{"compound": "Ba3Ga4Si2", "space_group": "C2/m, no. 12", "method": "PET-OMat-S (machine-learned potential)", "lowest optical phonon at the zone centre (negative if imaginary) [cm⁻¹]": 31.85}
{"compound": "MgPb2Sn2Se5", "space_group": "Imm2, no. 44", "method": "PET-OMat-S (machine-learned potential)", "lowest optical phonon at the zone centre (negative if imaginary) [cm⁻¹]": -71.52}
{"compound": "CoPtGe4", "space_group": "R-3m, no. 166", "method": "PET-OMat-S (machine-learned potential)", "lowest optical phonon at the zone centre (negative if imaginary) [cm⁻¹]": 63.30}
{"compound": "CuFeSb", "space_group": "P4/nmm, no. 129", "method": "PET-OMat-S (machine-learned potential)", "lowest optical phonon at the zone centre (negative if imaginary) [cm⁻¹]": 84.18}
{"compound": "AgBi3O4Br2", "space_group": "Amm2", "method": "SevenNet-0 (machine-learned potential)", "lowest optical phonon at the zone centre (negative if imaginary) [cm⁻¹]": 26.96}
{"compound": "Y5AuCu4", "space_group": "P4/mmm, no. 123", "method": "MACE-MPA-0 (machine-learned potential)", "lowest optical phonon at the zone centre (negative if imaginary) [cm⁻¹]": 38.88}
{"compound": "Ag2CdSiSeTe3", "space_group": "Cm, no. 8", "method": "PBEsol", "lowest optical phonon at the zone centre (negative if imaginary) [cm⁻¹]": 27.23}
{"compound": "WCo5Pt6", "space_group": "Cmmm, no. 65", "method": "PBEsol", "lowest optical phonon at the zone centre (negative if imaginary) [cm⁻¹]": 82.03}
{"compound": "Ga2AlPAs2", "space_group": "Imm2, no. 44", "method": "PET-OMat-S (machine-learned potential)", "lowest optical phonon at the zone centre (negative if imaginary) [cm⁻¹]": 71.30}
{"compound": "La2OSe2", "space_group": "Cmc2_1, no. 36", "method": "PBEsol", "lowest optical phonon at the zone centre (negative if imaginary) [cm⁻¹]": 61.58}
{"compound": "HfPd2Au", "space_group": "P4/mmm", "method": "MACE-MPA-0 (machine-learned potential)", "lowest optical phonon at the zone centre (negative if imaginary) [cm⁻¹]": 86.11}
{"compound": "Nb4CuGaC2", "space_group": "P-6m2, no. 187", "method": "MACE-MPA-0 (machine-learned potential)", "lowest optical phonon at the zone centre (negative if imaginary) [cm⁻¹]": 61.43}
{"compound": "MnFe7", "space_group": "Cmmm", "method": "r2SCAN", "remark": "doubtful", "lowest optical phonon at the zone centre (negative if imaginary) [cm⁻¹]": -51.49}
{"compound": "Sr3Cu4Al2", "space_group": "C2/m", "method": "PET-OMat-S (machine-learned potential)", "lowest optical phonon at the zone centre (negative if imaginary) [cm⁻¹]": 62.35}
{"compound": "HfZrB4", "space_group": "P6/mmm, no. 191", "method": "MACE-MPA-0 (machine-learned potential)", "lowest optical phonon at the zone centre (negative if imaginary) [cm⁻¹]": 172.8}
{"compound": "Fe2Pd8Au", "space_group": "C2/m", "method": "EAM (force field)", "lowest optical phonon at the zone centre (negative if imaginary) [cm⁻¹]": 82.37}
{"compound": "RhCo3", "space_group": "Pm-3m, no. 221", "method": "r2SCAN", "remark": "doubtful", "lowest optical phonon at the zone centre (negative if imaginary) [cm⁻¹]": 162.8}
{"compound": "Zr6PdTe2", "space_group": "P-62m, no. 189", "method": "PET-MAD-S 1.6 (machine-learned potential)", "lowest optical phonon at the zone centre (negative if imaginary) [cm⁻¹]": 91.73}
{"compound": "MgRuGa", "space_group": "I4mm, no. 107", "method": "PBEsol", "lowest optical phonon at the zone centre (negative if imaginary) [cm⁻¹]": 168.6}
{"compound": "FrAlGe", "space_group": "P4/nmm, no. 129", "method": "PET-MAD-S 1.6 (machine-learned potential)", "remark": "doubtful: it relaxed to a cell whose proportions differ from the given one's by over 8%", "lowest optical phonon at the zone centre (negative if imaginary) [cm⁻¹]": 28.41}
{"compound": "MgAg2TiS4", "space_group": "I-4", "method": "PET-OMAD-S (machine-learned potential)", "lowest optical phonon at the zone centre (negative if imaginary) [cm⁻¹]": 43.67}
{"compound": "RbInPo", "space_group": "Cmcm", "method": "PET-MAD-S 1.6 (machine-learned potential)", "lowest optical phonon at the zone centre (negative if imaginary) [cm⁻¹]": 31.01}
{"compound": "FeZn2", "space_group": "I4_1/amd, no. 141", "method": "PBEsol", "lowest optical phonon at the zone centre (negative if imaginary) [cm⁻¹]": 94.78}
{"compound": "ScIn2AlN4", "space_group": "I-4, no. 82", "method": "PET-OMat-S (machine-learned potential)", "lowest optical phonon at the zone centre (negative if imaginary) [cm⁻¹]": 136.9}